Simulation summary

formula  symmetry  case  functional  formation enthalpy [eV]
Ca2PbI6  P-31m  neutral O interstitial, 27-atom cell, from the pure elements  r²SCAN+rVV10  -0.44
LiScAs2O7  C2  neutral O vacancy (site 2 of 4), 33-atom cell, from the pure elements  MACE-MPA-0 (machine-learned potential)  2.29
NbMo<sub>2</sub>Si<sub>6</sub>  C222  neutral point defect V<sub>Si</sub> (next to 4 Mo, 1 Nb and 5 Si), 36-atom cell, from the pure elements  r²SCAN  1.83
MgHf<sub>4</sub>In<sub>5</sub>  P4/mmm  neutral point defect V<sub>Hf</sub> (site 2 of 2), 40-atom cell, from the pure elements  r²SCAN  1.05